Σ = 3 (111) symmetric tilt boundary about [1-10] in bcc molybdenum decorated with interstitial hydrogen, one H atom per 0.17 nm² of boundary, pulled along its normal at 0 K with the lateral lattice held, 30-site bicrystal 4.5 Å across at its narrowest with boundaries 14 Å apart, strain counted from the clean bicrystal's length, tension positive by r2SCAN meta-GGA (remark: not fully relaxed) => normal stress under 17.25% tensile strain 21.2 GPa, normal stress under 18% tensile strain 21.8 GPa
amorphous In-Zn-O with In:Zn = 1:1, O atom (bonded to 2 In and 1 Zn; 2.98 Å from the defect) at interstitial H (charge +1; as a hydroxyl; nearest metals In at 2.5 Å, In at 2.7 Å, In at 2.7 Å, Zn at 2.8 Å and Zn at 2.9 Å) by r2SCAN meta-GGA (remark: such values missed their lab check; a learned potential made the glass; includes a lasting rearrangement of the glass; the sign means little, as η is near 1) => NQCC C_Q for ¹⁷O 5.98 MHz, quadrupolar asymmetry 0.90
alpha-quartz SiO2 (space group P3221), As on Si's site next to N on O's site, charge -1, spin 1/2, about C1 symmetry, nucleus: As with 1 N at 1.70 Å and 3 O at 1.80 to 1.95 Å, part of the defect and with the most spin by r2SCAN on HSE06 geometries (remark: this charge is never the stable one; the isotropic part lacks core polarization; in a test radical the isotropic part was over 25% off the all-electron value) => isotropic hyperfine coupling to arsenic-75 3560 MHz, axial component T of the As-75 hyperfine tensor (A∥ = a_iso + 2T) 97.6 MHz
amorphous In-Ga-Zn oxide (In:Ga:Zn = 2:1:2), O atom (bonded to 3 In and 1 Ga; 2.56 Å from the defect) at an O vacancy holding one H (charge +1; as H on metal; the missing O was bonded to 3 In and 1 Ga; nearest metals Ga at 1.9 Å, In at 2.2 Å, In at 2.4 Å, In at 2.5 Å and Ga at 3.4 Å) by LAK on r2SCAN geometries (remark: such values missed their lab check; a learned potential made the glass) => NQCC C_Q for ¹⁷O -1.85 MHz
H2 adsorbed on fluorinated monoclinic HfO2(-111), with 18.3 F per nm², coverage 0.76 per nm², intact by rev-vdW-DF2//r2SCAN+rVV10 (remark: not checked against measurements; the surface is metastable, as it has a lower form) => E_slab+ads − E_slab − E_ads,free -0.07 eV
Sc–O bond cleavage in Sc(OH)F(H2O)-OSc(OH)2(H2O) (a cluster model of Sc2O3) by HF in aqueous solution, 3 further explicit waters, etchant at 1 mol/L, a path on which the metal first binds the new group by LC-ωPBE-D3(BJ)/SMD//B3LYP-D4 (remark: this method missed its lab check; includes the metal's uptake of water; the metal may hold too few waters; forms with a further bridge, which can be much lower, were left out) => ΔG of the reactant complex vs. separated reactants (25 °C) -70.4 kJ/mol, Gibbs energy of activation Δ‡G for TS1 measured from the isolated reactants (formation of the Sc-F bond, 25 °C) -32.1 kJ/mol, Gibbs free energy of the intermediate (bond intact, new non-water ligand on the metal) relative to the separated reactants at 25 °C -97.1 kJ/mol, ΔG_TS2 relative to the free reactants (Sc-O breaking, T = 25 °C) -50.5 kJ/mol, Gibbs free energy change from the separated reactants to the product complex at 25 °C -85.6 kJ/mol
a-InGaZnO4 obtained at a quenching rate of 270 K ps⁻¹, Zn atom (bonded to 4 O at 1.87 to 2.13 Å), defect-free, quenched sample 5 by LAK on r2SCAN geometries (remark: such values missed their lab check; a learned potential made the glass) => ⁶⁷Zn C_Q 25.5 MHz
4H-SiC(0001) surface with each topmost Si atom terminated by one OH group, band of the O-H stretch of hydrogen-bonded OH bonded to Si (12 modes per cell), 1.0 nm² cell by r2SCAN+rVV10 (remark: an idealized termination) => ν̃_harm of the band's lowest-wavenumber component 3633 cm-1, harmonic wave number of the uppermost mode in the band 3662 cm-1
indium arsenide (space group P63mc), extrinsic stacking fault on (0001) by LDA on r2SCAN geometries => potential energy offset for electrons across the fault, cation-face side minus anion-face side -0.016 eV
N on O's site in amorphous In-Ga-Zn oxide (In:Ga:Zn = 2:1:1), at an O site originally bonded to Ga at 1.86 Å, Ga at 1.90 Å, In at 2.05 Å by HISS (remark: a learned potential made the glass; not checked against measurements, and a related check on crystals missed; a single hole may be bound too weakly; one site in one model) => U_eff 1.29 eV
β-Si3N4 (0001) surface with NH2 and NH densities of 6.0 and 6.0 nm⁻², respectively, reaction N-H* + RuCp2 → N-Ru(C5H5)* + CpH (first ligand exchange), 1.50 nm² cell by ωB97M-V//r2SCAN+rVV10 (remark: not checked against measurements) => E_ads of the unreacted molecule (negative = bound) -0.62 eV, reaction energy ΔE, separated reactants → separated products 2.83 eV, ΔE_rxn from the separated reactants to the separated products, at the most favourable site found 2.13 eV, E_rxn with the gaseous product still adsorbed, relative to the separated reactants 1.67 eV, product desorption energy 1.16 eV
elementary step SiFI2* + * → SiI2* + F* on Mo3Si(110) with Si termination by RPBE//rev-vdW-DF2 => activation energy (Ea) relative to the adsorbed reactant state 0.94 eV
Al interstitial in a-Sc2O3, mean over cells' lowest sites by HSE06 on r2SCAN geometries (remark: not checked against measurements; a learned potential made the glass; charge or spin leaves the guest in some cells; an electronic state is unsure; a charge between them is left out, as it didn't stay on the guest) => charge-state transition level (3+/+) referenced to the VBM 4.57 eV
tungsten (space group Im-3m), free-standing 0.63 nm thick (100) film, 4 atomic layers, 300 K, current along [001] by r2SCAN meta-GGA (remark: not checked against measurements; magnetic here, unlike the bulk, perhaps spuriously; functionals differ widely on its moments) => ballistic conductance divided by width (Gb/W) 7.60 G₀/nm, ballistic conductance per unit cross-sectional area 0.928 ×10¹⁵ S/m², ballistic G/A as a fraction of the bulk value 1.06, σ/σ_bulk in the constant relaxation time approximation with τ = τ_bulk 0.586, majority-spin fraction of the ballistic conductance 48 %
the gas-phase dissociative ionization e⁻ + MoCl2Br → MoCl2 + Br⁺ + 2 e⁻ by B2GP-PLYP-D3(BJ)//ωB97X-D3(BJ) (remark: not checked against measurements) => reaction threshold energy from thermochemistry at 0 K 15.10 eV
reaction Ni(EtCp)* → Ni(cyclo[C(CHCH3)CHCHCHCH])* + H* on Ni(111) by harmonic transition-state theory on RPBE//rev-vdW-DF2 => log10 of the forward rate constant in s⁻¹ at 200 °C 2.5, log10 of the forward rate constant in s⁻¹ at 300 °C 4.2, log10 of the forward rate constant in s⁻¹ at 400 °C 5.5, log10 of the reverse rate constant in s⁻¹ at 300 °C, per site at unit coverages 11.4
bare Co(0001) slab, C atom (in C4H9S; bonded to 3 H and C) of reacted BuSH (split into C4H9S (on Co) and H (on Co)), coverage 1.19 per nm² by r2SCAN ΔSCF on r2SCAN+rVV10 geometries (remark: its lab check passed, but had no case like this; other products may be lower; the hole is probably overscreened in this small cell) => Fermi-referenced C 1s XPS binding energy calibrated to a single measured peak 284.52 eV
one Rh atom dissolved in the fluorosilicate dielectric (SiOF) with 7% F, charge +3, mean over cells' lowest sites by r2SCAN meta-GGA (remark: the glass is a bond-switching model) => Bader partial charge of rhodium 1.43 e, N↑ − N↓ 0 Bohr magnetons
layer of O adatoms on the Si-terminated HfSi(210) surface (b < c < a setting), 1.07 nm² cell by r2SCAN+rVV10//rev-vdW-DF2 (remark: not checked against measurements) => average formation energy per adsorbate at a coverage of 13.1 nm⁻², relative to gas-phase O2 -4.15 eV, average formation energy per adsorbate at a coverage of 15.0 nm⁻², relative to gas-phase O2 -4.12 eV
a 6-atom Au cluster on bare TaC(100), lowest heaped or upright form by r2SCAN+rVV10 => minimum Au–Au distance within the cluster 2.69 Å, d_min to surface C 2.13 Å, sum of the Bader charges of the cluster atoms -1.46 e, net spin magnetisation of the cluster by Hirshfeld partitioning 0.0 Bohr magnetons, E_adh (vs. isolated cluster at its as-adsorbed geometry, positive if bound) 7.96 eV
gas-phase reaction [GaMe2(OH)]2 → 2 GaMe2(OH) by a collision-limit estimate on ωB97M-V//PBE0-D3(BJ) (remark: not checked against measurements) => log10 k∞ (s⁻¹), upper bound, 200 °C 0.9, log10 k∞ (s⁻¹), upper bound, 300 °C 4.3, log10 k∞ (s⁻¹), upper bound, 400 °C 6.6
an extra Ru atom in amorphous Ta3N5, Fermi level at mid-gap by PBEsol on r2SCAN geometries (remark: not checked against measurements; a learned potential made the glass) => charge state with the lowest formation energy 2 e
wurtzite InN (space group P63mc), interstitial B by HSE06 hybrid DFT => B–N nearest-neighbour bond length for charge +3 1.51 Å
Ru(0001) (clean surface), reaction Hf(OtBu)4 → Hf(OtBu)3* + OtBu* (Hf(OtBu)4 = tetrakis(tert-butoxo)hafnium) at a full inhibitor layer of acetic acid (bound by AcOH → C2H3O2* + ½ H2; 7.6 per nm²), 1.57 nm² cell, gas at 10 Pa by transition-state theory on optB88-vdW//r2SCAN+rVV10 (remark: not checked against measurements; a surface atom is drawn up, over an unknown barrier; from a constrained structure, not a true saddle; the inhibitors move aside, over an unknown barrier; with estimated vibrations) => log10(k/s⁻¹) from the adsorbed state at 250 °C -57.1